{"compound": "amorphous In-Ga-Zn oxide (In:Ga:Zn = 2:3:1)", "system": "O atom (neighbours Ga at 1.79 Å (which has 4 O), In at 2.09 Å (6 O); 3.47 Å from the defect) at an O vacancy (charge +2; the missing O was bonded to 1 In, 1 Ga and 1 Zn; nearest metals In at 2.8 Å, Zn at 2.9 Å, Ga at 3.1 Å, In at 3.3 Å and Ga at 3.5 Å)", "method": "LAK on r²SCAN geometries", "remark": "such values missed their lab check; a learned potential made the glass; includes a lasting rearrangement of the glass", "¹⁷O NMR quadrupolar coupling parameter C_Q [MHz]": -5.19, "EFG asymmetry parameter η": 0.65}
{"compound": "m-HfO2 (-101) slab in vacuum (P21/c, 8 cation layers)", "system": "uncovered surfaces, 2×1 periodic cell", "method": "r²SCAN+rVV10", "remark": "not checked against measurements", "magnitude of the lateral cation–anion polar displacement at the film's mid-thickness [Å]": 0.022, "mid-film cation–anion polar displacement (out-of-plane magnitude) [Å]": 0.000}
{"compound": "F-terminated bixbyite In2O3(111) (3.4 F nm⁻²)", "system": "ligand transfer F* + Hhfac → hfac* + HF, which hands hfac to a top In atom (originally bonded to 3 O and 3 F), surface unit cell of 1.78 nm²", "method": "ωB97M-V//r²SCAN+rVV10", "remark": "not checked against measurements; the ligand ends on another atom", "overall reaction energy, separated reactants to separated products [eV]": -0.49}
{"compound": "Cl substituting for Si at the (011) twin boundary in C54 TiSi2", "system": "3.53 solute atoms per nm², with a the shortest axis and c the longest", "method": "r²SCAN + Landauer transport", "remark": "this method missed its lab check on pure metals' clean boundaries", "solute contribution to the specific grain boundary resistance [fΩ m²]": 1.45, "area-specific resistance [fΩ m²]": 2.27, "R̄ [%]": 58.1, "ballistic Landauer conductance per unit area [×10¹⁵ S/m²]": 0.2561}
{"compound": "zincite (zinc(II) oxide)", "system": "N in an interstitial position (N(i)), charge 0, Cs symmetry, local vibrational mode: the 3rd highest of 3, in a phonon gap", "method": "RPBE at r²SCAN's lattice", "remark": "its lab check passed, but had no case like this", "harmonic frequency [1/cm]": 330}
{"compound": "[In(C2H7NO)(H2O)4]3+ = [In(C2H7NO)(OH)(H2O)3]2+ + H+ (aqueous)", "system": "ligand, in any protonation state: ethanolamine", "method": "ωB97M-V/SMD//B3LYP-D4 with 12 explicit outer waters", "remark": "this method missed its lab check; the method's mean absolute error on like measurements is 1.6 log units; a structure keeps a stray imaginary mode; a species may have a lower form", "dissociation constant (pKa, 25 °C)": 2.8, "standard-state reaction Gibbs free energy (25 °C) [kJ mol⁻¹]": 15.8}
{"compound": "non-crystalline Ga-Zn oxide of metal composition Ga:Zn = 1:5", "system": "Zn atom (bonded to 4 O; 3.97 Å from the defect) at an O vacancy holding one H (charge +1; as H on metal; the missing O was bonded to 4 Zn; nearest metals Zn at 1.7 Å, Zn at 2.1 Å, Zn at 2.7 Å, Zn at 2.7 Å and Ga at 3.2 Å)", "method": "r2SCAN meta-GGA", "remark": "not checked against measurements; a learned potential made the glass; without the cell's charged background, about 0.2 eV higher per unit of positive charge; with the core hole its sign may differ", "initial-state Zn 1s core-level binding energy shift relative to the Zn average in the defect-free film [eV]": 0.24, "initial-state Zn 1s core-level binding energy shift relative to the same atom in the defect-free structure [eV]": 0.10}
{"compound": "gas-phase dissociative electron attachment e⁻ + LaEtCl2 → LaCl2⁻ + C2H5", "method": "PBE0-D3(BJ)//ωB97X-D3(BJ)", "remark": "not checked against measurements", "thermodynamic energy threshold E_thr at 0 K [eV]": 1.52}